When a (110)-oriented surface of cubic ZnTe (10.9 Å film) is calculated with PBEsol (remark: doubtful: it includes the strain energy of another functional's geometry), the surface energy is 0.41 J/m2. When it is measured, the surface energy is 0.56 J/m² ((110) face, fracture energy, fracture experiments).

We ran PBE on a (11-20)-oriented surface of Al2CTe (#160) (7.3 Å film) and found that its surface energy is 0.46 J/m2.